Calculated properties

With GAM, we obtain for a two-dimensional (2D) nanosheet of H3CdSI3 in No. 1 (2L) (remark: doubtful) a valence band maximum below the vacuum level of 5.2 eV.